Computed values

Q: What does PBE give for CaF2 [Fm-3m]?
A: The hole mass (harmonic mean over directions) is 2.012 m_e.

Q: What does PBEsol give for ordered Mg₀.₇₅Zn₀.₂₅Se [Cm]?
A: The hole mass (harmonic mean over directions) is 0.434 m_e, the shear modulus (Hill average) is 16.60 GPa, the Young's modulus (Hill average) is 44.96 GPa, the highest zone-centre vibration of the computed cell is 318.2 cm⁻¹, the energy of mixing from ZnSe and MgSe in the P63mc structure is 12.78 meV/atom and the Poisson's ratio (Hill average) is 0.354.

Q: What does PBE+D4 give for antifluorite Rb₂S [Fm3̄m] (remark: doubtful)?
A: The hole mass (harmonic mean over directions) is 2.715 m_e.

Task: estimate the r²SCAN result for Ruddlesden-Popper Sr₂TiO₄ [I4/mmm] (-1% (001) biaxial strain).
Answer: hole mass (harmonic mean over directions) 1.467 m_e, energy relative to the unstrained cell 2.674 meV/atom and mean in-plane stress, positive in tension -2.930 GPa

Task: estimate the revPBE+D3(BJ) result for rocksalt MgSe.
Answer: hole mass (harmonic mean over directions) 0.363 m_e

Task: estimate the LDA result for wurtzite ZnTe [P63mc] (at 1.5 GPa).
Answer: hole mass (harmonic mean over directions) 0.218 m_e
Measurements on ZnTe (zincblende, F-43m) at ambient pressure find a hole mass of 0.65 m_e.

Task: estimate the GLLB-SC result for InGaN2 [P3m1] (+2.4% biaxial strain in the (0001) plane, other dimensions held).
Answer: hole mass (harmonic mean over directions) 0.234 m_e

Task: estimate the PBEsol result for ordered Ga₀.₅Al₀.₅N [P3m1] (-1.2% (0001) biaxial strain).
Answer: hole mass (harmonic mean over directions) 0.592 m_e, shear modulus (Hill average) 112.8 GPa, Young's modulus (Hill average) 287.2 GPa, elastic constant C11 382.2 GPa and elastic constant C12 151.2 GPa

Task: estimate the WC result for cubic BP (+2.4% (001) biaxial strain).
Answer: hole mass (harmonic mean over directions) 0.264 m_e

Q: What does LDA give for LiBGeSe₄ [I4̄]?
A: The hole mass (harmonic mean over directions) is 1.013 m_e.

Q: What does r²SCAN give for rocksalt MgS [Fm3̄m]?
A: The hole mass (harmonic mean over directions) is 0.526 m_e.

Task: estimate the PBE+D3 result for rocksalt SrS [Fm3̄m].
Answer: hole mass (harmonic mean over directions) 0.525 m_e